Computed values

formula  space group  case  functional  remark  result
Co7Si6O12Cl14  P-3  temperature: 300  Boltzmann equation in r2SCAN+U+rVV10  without scattering by spins  average lattice thermal conductivity at 300 K from the Boltzmann transport equation with r2SCAN+U 9.75 W/(m·K); r2SCAN+U BTE phonon thermal conductivity κ_ph in the direction of poorest heat conduction at 300 K 0.60 W/(m·K); κ_L,max/κ_L,min (300 K, r2SCAN+U+vdW) 24
vanadium(II) fluoride  No. 136  temperature: 300  Boltzmann equation in r2SCAN+U  without scattering by spins  average lattice thermal conductivity at 300 K from the Boltzmann transport equation with r2SCAN+U 13.79 W/(m·K); lattice thermal conductivity along the least conductive direction at 300 K (r2SCAN+U) 11.23 W/(m·K); κ_lat anisotropy (most conductive over least conductive direction) at T = 300 K calculated with r2SCAN+U 1.7
RbCuO2  No. 63  temperature: 300  Boltzmann equation in r2SCAN+U  -  average lattice thermal conductivity at 300 K from the Boltzmann transport equation with r2SCAN+U 5.52 W/(m·K); lattice thermal conductivity along the least conductive direction at 300 K (r2SCAN+U) 1.56 W/(m·K); κ_lat anisotropy (most conductive over least conductive direction) at T = 300 K calculated with r2SCAN+U 8.1; mode-averaged phonon linewidth normalized by frequency at 300 K in r2SCAN with a Hubbard U correction 3.1 %; κ_C/(κ_P + κ_C) at T = 300 K (r2SCAN+U phonon BTE) 4.00 %
FeAl(BO3)2  No. 148  temperature: 300, grain: 20  Boltzmann equation in r2SCAN+U  without scattering by spins  average lattice thermal conductivity at 300 K from the Boltzmann transport equation with r2SCAN+U 21.06 W/(m·K); r2SCAN+U BTE phonon thermal conductivity κ_ph in the direction of poorest heat conduction at 300 K 19.00 W/(m·K); κ_L,max/κ_L,min at 300 K from the r²SCAN+U phonon BTE 1.16; κ_l,avg at T = 300 K and grain size d = 20 nm from r²SCAN+U 7.8 W/(m·K)
Sr2CoO2I2  No. 139  temperature: 300  Boltzmann equation in r2SCAN+U+rVV10  without scattering by spins  average lattice thermal conductivity at 300 K from the Boltzmann transport equation with r2SCAN+U 2.82 W/(m·K); r2SCAN+U BTE phonon thermal conductivity κ_ph in the direction of poorest heat conduction at 300 K 0.66 W/(m·K); κ_L,max/κ_L,min (300 K, r2SCAN+U+vdW) 5.9
Ca2AgNi2V2O8(AsO4)  No. 14  temperature: 300  Boltzmann equation in r2SCAN+U  without scattering by spins  average lattice thermal conductivity at 300 K from the Boltzmann transport equation with r2SCAN+U 1.48 W/(m·K); r2SCAN+U BTE phonon thermal conductivity κ_ph in the direction of poorest heat conduction at 300 K 1.34 W/(m·K); κ_L,max/κ_L,min at 300 K from the r²SCAN+U phonon BTE 1.25
Bi3Ni2TaO9  No. 158  temperature: 300  Boltzmann equation in r2SCAN+U  without scattering by spins  average lattice thermal conductivity at 300 K from the Boltzmann transport equation with r2SCAN+U 1.32 W/(m·K); r2SCAN+U BTE phonon thermal conductivity κ_ph in the direction of poorest heat conduction at 300 K 1.31 W/(m·K); κ_L,max/κ_L,min at 300 K from the r²SCAN+U phonon BTE 1.02
VO(PO4)  C2  temperature: 300  Boltzmann equation in r2SCAN+U  -  average lattice thermal conductivity at 300 K from the Boltzmann transport equation with r2SCAN+U 7.21 W/(m·K); lattice thermal conductivity along the least conductive direction at 300 K (r2SCAN+U) 3.91 W/(m·K); κ_lat anisotropy (most conductive over least conductive direction) at T = 300 K calculated with r2SCAN+U 2.4; mode-averaged phonon linewidth normalized by frequency at 300 K in r2SCAN with a Hubbard U correction 1.7 %; κ_C/(κ_P + κ_C) at T = 300 K (r2SCAN+U phonon BTE) 4.10 %
AgCu3O2  No. 166  temperature: 300  Boltzmann equation in r2SCAN+U  -  average lattice thermal conductivity at 300 K from the Boltzmann transport equation with r2SCAN+U 2.47 W/(m·K); r2SCAN+U BTE phonon thermal conductivity κ_ph in the direction of poorest heat conduction at 300 K 2.10 W/(m·K); κ_L,max/κ_L,min at 300 K from the r²SCAN+U phonon BTE 1.53; mean phonon Γ/ω at 300 K (r2SCAN+U BTE) 3.40 %; κ_C/(κ_P + κ_C) at T = 300 K (r2SCAN+U phonon BTE) 6.97 %
BaCu2O4  P4/mnc  temperature: 300  Boltzmann equation in r2SCAN+U  -  average lattice thermal conductivity at 300 K from the Boltzmann transport equation with r2SCAN+U 11.29 W/(m·K); lattice thermal conductivity along the least conductive direction at 300 K (r2SCAN+U) 3.23 W/(m·K); κ_lat anisotropy (most conductive over least conductive direction) at T = 300 K calculated with r2SCAN+U 8.5; mode-averaged phonon linewidth normalized by frequency at 300 K in r2SCAN with a Hubbard U correction 2.3 %; κ_C/(κ_P + κ_C) at T = 300 K (r2SCAN+U phonon BTE) 5.05 %
Fe2OF3  No. 38  temperature: 300, grain: 50  Boltzmann equation in r2SCAN+U  without scattering by spins  average lattice thermal conductivity at 300 K from the Boltzmann transport equation with r2SCAN+U 6.47 W/(m·K); r2SCAN+U BTE phonon thermal conductivity κ_ph in the direction of poorest heat conduction at 300 K 5.67 W/(m·K); κ_L,max/κ_L,min at 300 K from the r²SCAN+U phonon BTE 1.40; κ_l,avg at T = 300 K and grain size d = 50 nm from r²SCAN+U 4.8 W/(m·K)
potassium cuprate(III)  No. 63  temperature: 300  Boltzmann equation in r2SCAN+U  -  average lattice thermal conductivity at 300 K from the Boltzmann transport equation with r2SCAN+U 6.27 W/(m·K); lattice thermal conductivity along the least conductive direction at 300 K (r2SCAN+U) 2.07 W/(m·K); κ_lat anisotropy (most conductive over least conductive direction) at T = 300 K calculated with r2SCAN+U 6.4; mode-averaged phonon linewidth normalized by frequency at 300 K in r2SCAN with a Hubbard U correction 2.5 %; κ_C/(κ_P + κ_C) at T = 300 K (r2SCAN+U phonon BTE) 4.08 %
Na3Cu2AuO6  No. 12  temperature: 300  Boltzmann equation in r2SCAN+U  -  average lattice thermal conductivity at 300 K from the Boltzmann transport equation with r2SCAN+U 11.59 W/(m·K); lattice thermal conductivity along the least conductive direction at 300 K (r2SCAN+U) 2.88 W/(m·K); κ_lat anisotropy (most conductive over least conductive direction) at T = 300 K calculated with r2SCAN+U 9.2; mode-averaged phonon linewidth normalized by frequency at 300 K in r2SCAN with a Hubbard U correction 2.6 %; κ_C/(κ_P + κ_C) at T = 300 K (r2SCAN+U phonon BTE) 3.47 %
Pt2TiO6  No. 136  temperature: 300  Boltzmann equation in r2SCAN+U  -  average lattice thermal conductivity at 300 K from the Boltzmann transport equation with r2SCAN+U 29.90 W/(m·K); r2SCAN+U BTE phonon thermal conductivity κ_ph in the direction of poorest heat conduction at 300 K 26.68 W/(m·K); κ_L,max/κ_L,min at 300 K from the r²SCAN+U phonon BTE 1.36; mean phonon Γ/ω at 300 K (r2SCAN+U BTE) 0.78 %; κ_C/(κ_P + κ_C) at T = 300 K (r2SCAN+U phonon BTE) 1.18 %
SnMoO2F6  No. 38  temperature: 300  Boltzmann equation in r2SCAN+U+rVV10  -  average lattice thermal conductivity at 300 K from the Boltzmann transport equation with r2SCAN+U 4.45 W/(m·K); lattice thermal conductivity κ_l along the lowest-conductivity direction at 300 K, calculated using r²SCAN+U with a dispersion correction 1.55 W/(m·K); κ_L,max/κ_L,min at 300 K from the r²SCAN+U phonon BTE 3.85; avg. phonon Γ/ω (r2SCAN+U+vdW, 300 K) 2.6 %; κ_C/(κ_P + κ_C) at T = 300 K (r2SCAN+U phonon BTE) 7.51 %
barium molybdate  No. 14  temperature: 300  Boltzmann equation in r2SCAN+U  -  average lattice thermal conductivity at 300 K from the Boltzmann transport equation with r2SCAN+U 0.77 W/(m·K); r2SCAN+U BTE phonon thermal conductivity κ_ph in the direction of poorest heat conduction at 300 K 0.58 W/(m·K); κ_L,max/κ_L,min at 300 K from the r²SCAN+U phonon BTE 1.51; mode-averaged phonon linewidth normalized by frequency at 300 K in r2SCAN with a Hubbard U correction 5.3 %; r2SCAN+U coherence fraction κ_C/(κ_P + κ_C) at 300 K 54 %
Al3CrO6  R3  temperature: 300, grain: 20  Boltzmann equation in r2SCAN+U  without scattering by spins  average lattice thermal conductivity at 300 K from the Boltzmann transport equation with r2SCAN+U 28.71 W/(m·K); r2SCAN+U BTE phonon thermal conductivity κ_ph in the direction of poorest heat conduction at 300 K 28.17 W/(m·K); κ_L,max/κ_L,min at 300 K from the r²SCAN+U phonon BTE 1.06; κ_l,avg at T = 300 K and grain size d = 20 nm from r²SCAN+U 8.8 W/(m·K)
tetragonal lead tungstate  -  temperature: 300  Boltzmann equation in r2SCAN+U  -  average lattice thermal conductivity at 300 K from the Boltzmann transport equation with r2SCAN+U 1.46 W/(m·K); r2SCAN+U BTE phonon thermal conductivity κ_ph in the direction of poorest heat conduction at 300 K 1.37 W/(m·K); κ_L,max/κ_L,min at 300 K from the r²SCAN+U phonon BTE 1.10; mean phonon Γ/ω at 300 K (r2SCAN+U BTE) 4.18 %; κ_C/(κ_P + κ_C) at T = 300 K (r2SCAN+U phonon BTE) 22.02 %
LiFe2Ga2RhO8  No. 96  temperature: 300, grain: 50  Boltzmann equation in r2SCAN+U  without scattering by spins  average lattice thermal conductivity at 300 K from the Boltzmann transport equation with r2SCAN+U 17.36 W/(m·K); r2SCAN+U BTE phonon thermal conductivity κ_ph in the direction of poorest heat conduction at 300 K 16.98 W/(m·K); κ_L,max/κ_L,min at 300 K from the r²SCAN+U phonon BTE 1.03; κ_l,avg at T = 300 K and grain size d = 50 nm from r²SCAN+U 4.2 W/(m·K)
Al3VO6  R3  temperature: 300, grain: 20  Boltzmann equation in r2SCAN+U  without scattering by spins  average lattice thermal conductivity at 300 K from the Boltzmann transport equation with r2SCAN+U 17.17 W/(m·K); r2SCAN+U BTE phonon thermal conductivity κ_ph in the direction of poorest heat conduction at 300 K 17.05 W/(m·K); κ_L,max/κ_L,min at 300 K from the r²SCAN+U phonon BTE 1.01; κ_l,avg at T = 300 K and grain size d = 20 nm from r²SCAN+U 6.8 W/(m·K)
LiCuO2  C2/m  temperature: 300  Boltzmann equation in r2SCAN+U  -  average lattice thermal conductivity at 300 K from the Boltzmann transport equation with r2SCAN+U 15.54 W/(m·K); lattice thermal conductivity along the least conductive direction at 300 K (r2SCAN+U) 5.81 W/(m·K); κ_lat anisotropy (most conductive over least conductive direction) at T = 300 K calculated with r2SCAN+U 5.7; mode-averaged phonon linewidth normalized by frequency at 300 K in r2SCAN with a Hubbard U correction 3.6 %; κ_C/(κ_P + κ_C) at T = 300 K (r2SCAN+U phonon BTE) 2.02 %
CdZnNi2Pt2O8  No. 20  temperature: 300, grain: 50  Boltzmann equation in r2SCAN+U  without scattering by spins  average lattice thermal conductivity at 300 K from the Boltzmann transport equation with r2SCAN+U 12.46 W/(m·K); r2SCAN+U BTE phonon thermal conductivity κ_ph in the direction of poorest heat conduction at 300 K 11.89 W/(m·K); κ_L,max/κ_L,min at 300 K from the r²SCAN+U phonon BTE 1.08; κ_l,avg at T = 300 K and grain size d = 50 nm from r²SCAN+U 3.9 W/(m·K)
PbCu6O8  No. 225  temperature: 300, grain: 50  Boltzmann equation in r2SCAN+U  without scattering by spins  average lattice thermal conductivity at 300 K from the Boltzmann transport equation with r2SCAN+U 15.59 W/(m·K); r2SCAN+U BTE phonon thermal conductivity κ_ph in the direction of poorest heat conduction at 300 K 15.59 W/(m·K); κ_L,max/κ_L,min at 300 K from the r²SCAN+U phonon BTE 1.00; κ_l,avg at T = 300 K and grain size d = 50 nm from r²SCAN+U 5.9 W/(m·K)
Cr5O12  No. 148  temperature: 300  Boltzmann equation in r2SCAN+U  without scattering by spins  average lattice thermal conductivity at 300 K from the Boltzmann transport equation with r2SCAN+U 1.21 W/(m·K); r2SCAN+U BTE phonon thermal conductivity κ_ph in the direction of poorest heat conduction at 300 K 1.20 W/(m·K); κ_L,max/κ_L,min at 300 K from the r²SCAN+U phonon BTE 1.02